Calculated properties

formula & space group & functional & result \\
\hline
Rb2LiCuS2 & P-4m2 & DFT (r2SCAN) & calculated energy gap 1.47 eV \\
AcAl$_2$Si$_2$ & No. 129 & DFT (r2SCAN) & heat of formation -0.29 eV atom⁻¹ \\
Ba$_2$MgF$_6$ & No. 225 & r²SCAN0 & heat of formation -4.11 eV atom⁻¹ \\
ZnBe$_2$MoN$_4$ & No. 82 & HSE06, on the structure from r²SCAN+rVV10 & high-frequency dielectric constant (HSE06) 6.48 \\
Pb2AgTlF6 & P-3m1, #164 & DFT-PBEsol & heat of formation -1.82 eV atom⁻¹ \\
Cd$_2$AsI$_2$ & No. 14 & r²SCAN+rVV10 & volumetric mass density 5.99 g cm⁻³; cohesive energy per atom 2.18 eV atom⁻¹ \\
CuBeS2 & I-42d & r²SCAN+rVV10 & calculated energy gap 0.00 eV \\
ZrCuSiP & No. 129 & DFT (r2SCAN) & compression modulus 146 GPa \\
TiCuSi & Pnma & DFT (r2SCAN) & mean atomic volume 13.6 Å³ per atom \\
TcAlSi & No. 129 & DFT (r2SCAN) & calculated energy gap 0.74 eV \\
KMn$_2$PS & No. 63 & r²SCAN+rVV10 & mean atomic volume 21.3 Å³ per atom \\
Cu$_3$NbSe$_4$ & No. 121 & hybrid DFT (HSE06) & mean atomic volume 22.3 Å³ per atom \\
Mn$_4$NbS$_8$ & No. 8 & DFT (r2SCAN) & heat of formation -0.93 eV atom⁻¹ \\
BiMnO(PO$_4$) & No. 14 & r²SCAN+U & total magnetic moment per atom 0.00 μ_B/atom \\
BaCdSe$_2$ & No. 62 & r²SCAN+rVV10 & calculated direct gap E$_g$^dir 1.66 eV \\
Li$_9$Si$_2$ & No. 166 & DFT-PBE & mean atomic volume 15.2 Å³ per atom \\